Al2AgCo (P3m1) | MACE-MPA-0 (machine-learned potential) | K_0: 109 GPa
Mn2FePd3 (Cmmm), +1.8% shear strain between [100] and [001] | SevenNet-0 (machine-learned potential) (remark: doubtful: it relaxed to a cell whose proportions differ from the given one's by over 8%) | energy relative to the unstrained structure: 1.361 meV/atom | σ_shear: 1.853 GPa
CuYOS (Pmm2) | GGA-PBEsol | mean atomic volume: 16.6 A^3/atom
Nb4Ta2AsP5 (Cm) | GGA-PBEsol | formation energy: -1.02 eV/atom
ordered Mg0.5Cd0.5S (R-3m), pressure: 8 GPa | PBE+SOC | computed energy band gap: 1.48 eV
VLi3S4 (P-43m) | BLYP | K_0: 11 GPa
TaLuO4 (P-4m2) | GGA-PBEsol (remark: doubtful) | c-axis lattice parameter: 5.226 Å
PbO, isolated sheet | DFT-LDA | conduction band minimum below the vacuum level: 2.72 eV